Computed values

ion-pair production in the gas phase (e + Ru(CO)4(N2) → N2⁺ + Ru(CO)4⁻ + e) by ωB97M-V//ωB97X-D3(BJ) (remark: not checked against measurements; far from the other functionals) -> thermodynamic energy threshold E_thr at 0 K 14.55 eV
gas-phase dissociative ionization e⁻ + AlMe(vinyl) → AlMe⁺ + C2H3 + 2 e⁻ by PBE0-D3(BJ)//ωB97X-D3(BJ) (remark: not checked against measurements) -> thermodynamic energy threshold E_thr at 0 K 9.96 eV
gas-phase dissociative ionization e⁻ + GaH2(SMe) → GaH2⁺ + SMe + 2 e⁻ by CCSD(T)//ωB97X-D3(BJ) (remark: not checked against measurements) -> thermodynamic energy threshold E_thr at 0 K 10.58 eV
dissociative electron ionisation of isolated Zn(NH2) (products: Zn, NH2⁺, 2 e⁻) by r²SCAN-D4//ωB97X-D3(BJ) (remark: not checked against measurements) -> thermodynamic energy threshold E_thr at 0 K 12.21 eV